DFT results

4-layer stack of H-MoTe2 in AbA BcB CbC AcA stacking, atomic planes listed from the bottom, A/B/C for anions and a/b/c for cations / optB86b-vdW (remark: not checked against measurements) / valence band edge referenced to the upper vacuum level: -4.908 eV / conduction band minimum relative to the top vacuum level: -4.069 eV
single GeS sheet adopting the SnS crystal structure, biaxial strain ε = +4%, relaxation started from a polar configuration / PBEsol with spin-orbit coupling (remark: not checked against measurements) / valence band maximum relative to the vacuum above (at 0.74 of the way from Γ to X): -5.179 eV / conduction band minimum relative to the vacuum above (at 0.79 of the way from Γ to X): -3.527 eV